We ran PBEsol + Boltzmann transport with a constant mean free path on β-molybdenum monoboride (r2SCAN structure, axes c < a < b) (remark: the same calculation in r2SCAN missed its lab check) and found that its ordinary weak-field Hall coefficient at 295 K (negative if electron-like) (field along a) is -0.739 ×10⁻¹⁰ m³/C, its ordinary weak-field Hall coefficient at 295 K (negative if electron-like) (field along b) is -0.745 ×10⁻¹⁰ m³/C, its ordinary weak-field Hall coefficient at 295 K (negative if electron-like) (field along c) is -1.39 ×10⁻¹⁰ m³/C and its ordinary weak-field Hall coefficient at 295 K (negative if electron-like) (averaged over directions) is -0.959 ×10⁻¹⁰ m³/C.

We ran PBE0-D3(BJ) on gaseous HfCp2(OMe)2 and found that its shortest Hf-C distance (centre to ligand) is 2.526 Å, its longest Hf-C distance (centre to ligand) is 2.547 Å, its Hf-O distance (centre to ligand) is 1.953 Å, its intrinsic atomic orbital charge on the central Hf is 1.44 e and its Bader charge on the central Hf is 2.43 e.

When an In atom (neighbours O at 2.05, 2.12, 2.13, 2.15 and 2.17 Å; nearest metal Zn at 2.91 Å) in non-crystalline In-Zn oxide of metal composition In:Zn = 1:2 (defect-free, quenched sample 1) is calculated with LAK ΔSCF on r2SCAN geometries (remark: not checked against measurements; a learned potential made the glass), the core-level In 3d binding-energy shift (relative to its element's mean in the defect-free film) is -0.11 eV.

When the reaction RuO4* → RuO3* + O* on Ru(10-15) is calculated with RPBE//rev-vdW-DF2 (remark: this method puts whole depositions too far uphill), the reaction energy (each species adsorbed separately) is -1.08 eV.

When the reaction O-H* + TiCl4 → O-TiCl3* + HCl on TiN(111) with θ(O) = 1 at the next N sites and θ(H) = 1/3 on top of the O (0.93 nm² cell) is calculated with RPBE//r2SCAN+rVV10 (remark: r2SCAN+rVV10 missed its lab check on barriers; a structure isn't fully relaxed), the activation barrier (from the adsorbed state) is 0.38 eV and the transition-state energy (relative to the separated reactants) is 0.98 eV.

When interstitial nitrogen (N(i)) in cubic boron arsenide is calculated with DFT-HSE06 (remark: a lower state may be missing; this method missed its lab check on levels), the zero phonon line (hole capture at charge -1) is 0.97 eV, the relaxation energy (hole capture at charge -1) is 0.16 eV, the mean phonon energy (hole capture at charge -1) is 61 meV, the lower bound on the Huang Rhys factor (hole capture at charge -1) is 2.6, the classical barrier to nonradiative capture (hole capture at charge -1) is 1.06 eV and the emission peak if radiative (hole capture at charge -1) is 0.82 eV.

We ran HSE06 + transition-state theory with r2SCAN prefactors on H_i defect in amorphous In-Ga-Zn oxide, cation ratio In:Ga:Zn = 2:1:1 (171-atom sample no. 7) (remark: a learned potential made the glass; the activation energy is too high, to judge by measurements) and found that its activation energy of the defect's diffusivity (charge +1, 100 to 400 °C) is 1.17 eV and its log10 of the diffusivity's Arrhenius prefactor in cm²/s (charge +1, 100 to 400 °C) is -0.9.

When N adatoms on the Si-terminated (011) surface of IrSi (axes b < a < c) (1.57 nm² cell) is calculated with r2SCAN+rVV10//rev-vdW-DF2 (remark: not checked against measurements; the surface itself rearranges), the mean formation energy per adsorbate (7.6 per nm², against N2(g)) is 0.54 eV.

We ran r2SCAN-D4//ωB97X-D3(BJ) on the gas-phase dissociative electron attachment e⁻ + GePhCl3 → GePhCl2⁻ + Cl (remark: not checked against measurements) and found that its thermochemical threshold energy at 0 K is 0.98 eV.

When an isolated system of one neutral arsenic atom and one neutral indium atom (lowest electronic state found, positive if the In end is positive) is calculated with scalar-relativistic r2SCAN, the dipole moment (0.3 Å apart) is -1.16 D, the dipole moment (0.35 Å apart) is -1.35 D, the dipole moment (0.4 Å apart) is -2.20 D, the dipole moment (0.45 Å apart) is -2.16 D, the dipole moment (0.5 Å apart) is -2.17 D and the dipole moment (0.6 Å apart) is 1.23 D.

We ran PBE0-D3(BJ)/SMD//B3LYP-D4 with 12 explicit outer waters on Cl⁻ coordination to aqueous [AsCl3(H2O)] forming [AsCl4]⁻ with loss of H2O (remark: the same calculation in ωB97M-V/SMD missed its lab check; the method's mean absolute error on like measurements is 2.2 log units; a species often fell apart among outer waters) and found that its log10 of the binding constant at 25 °C is -2.5.

When substitutional chromium on the silicon site (Cr(Si)) in β-silicon nitride (charge -1, spin 3/2, about Cs symmetry, nucleus: Si with 4 N at 1.70 to 1.75 Å, 3.13 Å from the atom with the most spin, mean of 2 alike) is calculated with DFT-HSE06 (remark: the isotropic part lacks core polarization), the isotropic ²⁹Si hyperfine coupling a is -10.1 MHz and the axial ²⁹Si hyperfine coupling b (A∥ = a + 2b) is -0.88 MHz.